DFT results

compound, space group, method, remark, result
YCoRh2C, P4/mmm, DFT (r2SCAN), -, Y-site Vzz -1.70 ×10²¹ V/m²; η of the EFG at Y 0.00; Co-site Vzz 3.67 ×10²¹ V/m²; η of the EFG at Co 0.00; magnitude of the Co quadrupole coupling constant 37.3 MHz; highest zero-field quadrupole resonance frequency of the Co nuclei 7.98 MHz
Sr6As2PN, P21/c, r²SCAN+rVV10 shifted to the HSE06 gap, -, calculated absorption onset relative to the band gap 0.11 eV; threshold energy for direct absorption of 10 per micrometer 2.39 eV; direct absorption coefficient at 589 nm 3.3 per μm; maximum theoretical PV efficiency for a 0.5-micrometer-thick absorber (direct absorption only) 27.8 %
Sc4AlN2S, P-6m2, DFT (r2SCAN), -, occupation n_3d per Sc atom 1.6; mean energy of the filled scandium 3d states measured from the Fermi level -2.82 eV; occupation n_3p per Al atom 2.4; mean energy of the filled aluminum 3p states measured from the Fermi level -1.88 eV; occupation n_2p per N atom 4.2; mean energy of the filled nitrogen 2p states measured from the Fermi level -4.11 eV
V5Mo2Al2, P-1, DFT (r2SCAN), -, N(EF) 0.82 per eV per atom
Ca3Ga9Ge2, Immm, DFT (r2SCAN), -, spectral width of the hyperbolic regime 0.00 eV; mean imaginary part of the interband dielectric function from 800 to 2500 nm 58
magnesium indium selenide, P-42m, r²SCAN+rVV10, -, linear pressure coefficient of Eg 48.7 meV/GPa; calculated dE_g/d ln V -1.78 eV; calculated rate of change of the minimum vertical gap with the natural logarithm of volume -1.78 eV; bulk modulus (K) 36.6 GPa
SrMg2In3, Cmcm, DFT (r2SCAN), -, unscreened Drude plasma energy 3.64 eV; smallest principal Drude plasma energy ħω_p 3.30 eV; lowest-energy plasmon 10.97 eV; −ε1/ε2 at 633 nm 0.46; absorptance averaged over the solar spectrum in the opaque limit 33 %; VLT (10 nm film) 16 %
ZnMnP2O7, P-1, r²SCAN+U, -, magnitude of the Mn quadrupole coupling constant 54.0 MHz; highest zero-field quadrupole resonance frequency of the Mn nuclei 16.2 MHz
HfTi2Ni2Pd2As4, Pm, DFT (r2SCAN), -, "intraband plasma frequency 0.85 eV; RMS Fermi velocity 1.60 ×10⁵ m/s; ρλ 120 ×10⁻¹⁶ Ω m²; ωp,min 0.52 eV; largest principal value of ωp 1.06 eV; product of resistivity and electron mean free path along the most favourable axis 75.8 ×10⁻¹⁶ Ω m²"
CaLa6Rh4, P1, DFT (r2SCAN), -, average Bader charge of Ca 1.23 e; average Bader charge of La 0.98 e; average Bader charge of Rh -1.78 e
Ta6RhAu, Pm-3, DFT (r2SCAN), -, unscreened Drude plasma energy 3.16 eV; lowest-energy plasmon 18.41 eV; −ε1/ε2 at 633 nm 0.03; absorptance averaged over the solar spectrum in the opaque limit 34 %; VLT (10 nm film) 12 %; mean imaginary part of the interband dielectric function from 800 to 2500 nm 59
MgIn3Bi, P-1, r²SCAN+rVV10, -, C45 1.2 GPa; C46 1.1 GPa; C56 5.3 GPa
Sr2Ni2Si, R-3m, r²SCAN+rVV10, -, first-neighbor distance r(Ni–Si) 2.35 angstrom; first-neighbor distance r(Sr–Ni) 2.91 angstrom
Ca2Co2O5, P2/c, r²SCAN+U, -, energy above hull (E_hull) 61 meV per atom; theoretical density 4.23 g/cm^3
V2Mo6Cr, P-3m1, DFT (r2SCAN), "metallic, and in good metals electrons carry most of the heat", K/G 2.37; longitudinal wave speed cL 6.58 km s⁻¹; transverse acoustic velocity 3.42 km s⁻¹; average elastic wave velocity vm 3.83 km s⁻¹; TD 466 K; minimal lattice thermal conductivity (k_min) 1.2 W/mK
HfTaV4, F-43m, DFT (r2SCAN), -, Im ε_inter at ħω = 0.5 eV 94; Im ε_inter at ħω = 0.75 eV 48; Im ε_inter at ħω = 1 eV 38; Im ε_inter at ħω = 1.25 eV 32; Im ε_inter at ħω = 1.5 eV 30; Im ε_inter at ħω = 2 eV 39
Zr2PTe, R3m, DFT (r2SCAN), -, "real part of the relative permittivity at 633 nm 0.87; optical dielectric constant (imaginary part, 633 nm) 12"
Ti2ZnB2, Cmmm, DFT (r2SCAN), -, ρλ product along the least favorable axis 21.5 ×10⁻¹⁶ Ω m²
Cs2MgF4, I4/mmm, DFT (r2SCAN), -, mean Cs Bader volume 32.4 Å³; mean Mg Bader volume 4.7 Å³; mean F Bader volume 14.8 Å³
V6Rh5Ir, C2/m, DFT (r2SCAN), -, ρλ product along the least favorable axis 34.9 ×10⁻¹⁶ Ω m²; current spin polarisation P 1 %
Cs2Pa3O8, C2/m, hybrid DFT (HSE06), -, calculated minimum direct band gap 0.66 eV
CsCuHgSe2, Cmme, r²SCAN+rVV10, -, occupation n_5p per Cs atom 6.0; barycentre of the filled part of the Cs 5p band referenced to the valence band edge Ev -8.62 eV; occupation n_3d per Cu atom 9.8; barycentre of the filled part of the Cu 3d band referenced to the valence band edge Ev -1.44 eV; occupation n_5d per Hg atom 10; barycentre of the filled part of the Hg 5d band referenced to the valence band edge Ev -6.69 eV
K3NaFeCl6, C2/m, r²SCAN+U+rVV10, -, effective mass of electrons along the crystallographic a axis 12 m₀; electron effective mass along the b axis 39 m₀
YAgAu2Al2, P-3m1, DFT (r2SCAN), -, color coordinate L* 80; a* (CIELAB colour) 8; yellowness (b*) 9; CIELAB chroma C* 12
Zn2InGa4, Immm, DFT (r2SCAN), -, occupation n_3d per Zn atom 10; mean energy of the filled zinc 3d states measured from the Fermi level -7.78 eV; occupation n_5s per In atom 1.3; mean energy of the filled indium 5s states measured from the Fermi level -4.12 eV; occupation n_5p per In atom 1.5; mean energy of the filled indium 5p states measured from the Fermi level -4.61 eV
KNi3(CO3)4, R32, r²SCAN+U, -, first-neighbor distance r(C–O) 1.26 angstrom; first-neighbor distance r(Ni–O) 1.98 angstrom; first-neighbor distance r(K–O) 2.54 angstrom
ordered Mg0.5Zn0.5S, Cm, DFT (r2SCAN), -, mean Mg Bader volume 6.2 Å³; mean Zn Bader volume 13.4 Å³; mean S Bader volume 32.4 Å³
In2GeSe, I-42d, r²SCAN+rVV10 shifted to the HSE06 gap, -, calculated absorption onset relative to the band gap 0.07 eV; threshold energy for direct absorption of 10 per micrometer 1.81 eV; direct absorption coefficient at 589 nm 22 per μm; maximum theoretical PV efficiency for a 0.5-micrometer-thick absorber (direct absorption only) 13.5 %
Nd3Os4Ge13, Pm-3n, DFT (r2SCAN), -, N(EF) 0.42 per eV per atom
AgCuAsS4, I-4, DFT (r2SCAN), -, Js 0.064 T; spin polarisation at the Fermi level -35 %
LaAgZn3, P63/mmc, DFT (r2SCAN), -, spectral width of the hyperbolic regime 0.00 eV; mean imaginary part of the interband dielectric function from 800 to 2500 nm 47
Rh12Ir3Pt, P4/mmm, DFT (r2SCAN), -, bulk modulus B0 300 GPa